DFT results

## Be5Hf (space group P6/mmm), +4.5% shear strain between [1-100] and [0001]
GGA-PBE results
density of states within about 0.2 eV of the Fermi level: 0.232 states/eV per atom
energy relative to the unstrained cell: 10.39 meV/atom
shear stress: 7.259 GPa

## C5Si3 (space group P3m1)
GGA-PBEsol results
density of states within about 0.2 eV of the Fermi level: 0.154 states/eV per atom